Simulation summary

According to r2SCAN+D3(BJ)-ATM, an AlNaSe2(100) slab [I4/mcm] (film thickness 7.5 Å) has an ionization energy of 6.47 eV.
At the hybrid DFT (HSE06) level, a (111) film of Mn3Rh (approximately 8 Å thick, with Fe on the outermost Mn sites) shows a computed band gap of 0.00 eV.